C2H12Al2N2 (space group P21/c)
functional: rVV10
harmonic mean of the directional hole effective masses: 1.876 m_e

TaW2Mo5 (space group P42/mmc)
functional: LDA
calculated band gap: 0.00 eV

CH4N2Se (space group Pnma)
functional: HSE06+D3
remark: doubtful
harmonic mean of the directional hole effective masses: 1.304 m_e

Hf3PbO (space group Cmcm)
functional: r²SCAN
enthalpy of formation: -1.06 eV atom⁻¹

Sr3Y2MoO9 (space group P-3m1)
functional: GW (G0W0@r2SCAN)
calculated minimum direct band gap: 3.703 eV

Pd3Pt2Ni3 (space group R3m), at 16 GPa
functional: r²SCAN
net spin moment: 0.52 μB/atom

HfTi2Cr2N5 (space group R3m), R3m order with 30% unlike pairs
functional: HSEsol
remark: not the ground state
largest local spin magnetic moment μ_spin: 2.494 μB

Mn5Ir4 (space group I4/mmm), at 6 GPa
functional: r²SCAN
remark: not the ground state
calculated band gap: 0.00 eV

trirutile WV2O6, +1.5% uniaxial strain along [100]
functional: PBEsol
calculated band gap: 0.00 eV

C8H26Al2N4 (space group P-1)
functional: r2SCANh
calculated minimum direct band gap: 4.978 eV

PuIr2Si2 (space group P4/nmm), +2.25% uniaxial strain along [110]
functional: r²SCAN
remark: not the ground state
net spin moment: 1.03 μB/atom

Al2NAs (space group R-3m)
functional: PBEsol
enthalpy of formation: -0.25 eV atom⁻¹

FePtSi (space group P63/mmc)
functional: r²SCAN
net spin moment: 0.94 μB/atom

HgZn5S5Se (space group P3m1)
functional: r²SCAN
calculated band gap: 1.40 eV

CuInSbS4 (space group Imma)
functional: PBEsol
elastic Debye temperature θD: 290.1 K

Ba4IrO6 (space group R-3c)
functional: HSE06
net spin moment: 0.09 μB/atom

Zn3S2Se (space group P63mc), at 4 GPa
functional: evGW0@r2SCAN
calculated band gap: 3.43 eV

CaCo3CuB (space group P6/mmm), +1.5% biaxial strain in the (0001) plane
functional: r²SCAN
net spin moment: 0.47 μB/atom

CdSn3TeSe3 (space group Amm2)
functional: r²SCAN
crystallographic density Dx: 6.254 g/cm^3
mean distance to the closest neighbouring atom: 2.909 angstrom
lattice constant a: 4.253 angstrom
cell length b: 12.18 angstrom
unit-cell parameter c: 8.540 angstrom
avg. NN distance at the Cd site (6 neighbors): 2.967 angstrom

FePdSe4 (space group C2/m), spins 120° spiral
functional: HSE06
calculated band gap: 0.00 eV

BaPtO3 (space group Cmcm)
functional: LDA
calculated band gap: 0.57 eV

Rh7Zn (space group Fm-3m)
functional: HSE06
atomic volume: 13.5 Å³/atom

Ti4RuCo4Ni (space group P4/mmm), +1.5% biaxial strain in the (001) plane
functional: r²SCAN
strain perpendicular to the (001) plane: -0.886 %

Gd6CoTe2 (space group P-62m), -1% uniaxial strain along [0001]
functional: PBEsol
average strain perpendicular to the loading direction: 0.271 %